Computed values

According to PBEsol, the (10-10) surface of ordered Zr0.25Ti0.75 [P63/mmc] has a surface energy σ of 1.98 J/m^2.
According to r2SCAN+rVV10, SnMgAg2Te4 [I-4] has a heat of formation of -0.35 eV atom⁻¹.
At the r2SCAN level, TiAl24B7N32 [P1] (remark: the magnetic order is undecided) shows a maximum magnetic moment on an individual atom of 0.57 Bohr magnetons, a magnetization of 0.02 T and a ferromagnetic stabilization energy relative to the lowest competing magnetic order of 0.0 meV per magnetic atom.
According to r2SCAN+rVV10, AlHf3 [P63/mmc] has a G of 62 GPa and a Young modulus of 158 GPa.
At the r2SCAN+rVV10 level, AlHg2LiSe4 [I-4] shows a B_0 of 47 GPa.
At the r2SCAN level, Ru8Al7MnO32 [P-1] shows a G of 117 GPa and a Young modulus of 301 GPa.
According to a hydrogen-like model (on r2SCAN's band mass), the point defect Li_C in Li4C3 [C2/m] (remark: a hydrogen-like estimate) has a DD-RSH-CAM donor transition level below the conduction band minimum of 0.05 eV.
At the r2SCAN level, Ni2Ta2Ti2C [I-4m2] shows a B_0 of 212 GPa.
According to r2SCAN+D4, BiBr2F [Immm] has a net spin moment of 0.00 Bohr magnetons per atom.
At the r2SCAN level, the (112) surface of CuNiYSi2 [I-4m2] (no spin) shows a workfunction of 4.34 eV.
At the r2SCAN+rVV10 level, In2Te [P-3m1] shows a B_0 of 31 GPa.
At the RPBE level, Ga7Ni3 [Im-3m] (compare: structure) shows a RPBE equilibrium volume of 15.71 Å³/atom and an energy of formation E_f at the RPBE level of -0.307 eV atom⁻¹.
According to r2SCAN, Li8BaPd4 [I4/mmm] has a ρ of 4.55 g cm⁻³, a signed distance to the hull of all other phases (positive above) of 0 meV per atom, a cohesion energy of 2.73 eV atom⁻¹ and a DOS at the Fermi level of 0.29 per eV per atom.
According to r2SCAN, the (100) surface of ZrHfAs [Pnnm] (slab: large) has a hydrogen adsorption energy calculated with the r²SCAN functional of -1.37 eV, an energy of adsorption of OH (r²SCAN meta-GGA) of -2.859 eV and a r²SCAN adsorption energy difference ΔE_H − ΔE_OH of 1.49 eV.
At the r2SCAN level, Ti3Nb3Sn2 [R32] shows a G of 38 GPa and a Young modulus of 104 GPa.
According to r2SCAN, InAgK [Cmcm] has a G of 13 GPa and a Young modulus of 35 GPa.
At the r2SCAN level, Nb4As3 [Cmcm] shows a heat of formation of -0.70 eV atom⁻¹.
At the r2SCAN+rVV10 level, Ag7Ga5 [C2/m] shows a net spin moment of 0.00 Bohr magnetons per atom.
At the r2SCAN level, VTiI6 [P-31m] shows a net spin moment of 0.00 Bohr magnetons per atom.
At the r2SCAN level, PrTiN2 [R-3m] shows a volume per atom of 12.9 Å³/atom.
According to r2SCAN, ZrBa4O6 [R-3c] has a volume per atom of 18.4 Å³/atom.
At the r2SCAN level, YP3O9 [Cc] shows a net spin moment of 0.00 Bohr magnetons per atom.
At the r2SCAN level, NbH [Cmme] shows a B_0 of 187 GPa.
At the r2SCAN level, CoDy3O6 [Cmc21] shows a heat of formation of -3.23 eV atom⁻¹.
At the r2SCAN level, the (010) surface of Mg3K2SiP4 [C222] shows an IP of 2.53 eV.
At the the study of a defect in HSE06 (with r2SCAN+rVV10's lattice and size correction) level, interstitial Tl in PbS [Cmcm] shows an ionisation energy of the defect's deepest level with respect to the nearer band edge (HSE06) of 0.69 eV.
At the HSE06 level, HoKTe2 [R-3m] (remark: 4f levels left out) shows a computed direct band gap of 3.05 eV and a computed band gap including spin-orbit coupling of 1.66 eV.
According to r2SCAN+U, V2Si4O11 [P-1] has a volume per atom of 11.5 Å³/atom.
According to r2SCAN+rVV10, Nb3S2 [I4/mmm] has a heat of formation of -0.89 eV atom⁻¹.
According to r2SCAN+rVV10, against HSE06's band edges, the point defect Cl_i in SnMgAsP [I212121] has a donor level below the CBM of 0.79 eV, an acceptor CTL w.r.t. VBM of 0.92 eV and a depth of the deepest CTL from the closest band edge of 0.79 eV.
At the r2SCAN level, the (01-15) surface of Mn3Fe2 [R-3m] shows a surface energy σ of 1.65 J/m^2.
At the r2SCAN+rVV10 level, the (151) surface of LaAg2Bi2 [Cmcm] shows a surface energy σ of 0.84 J/m^2.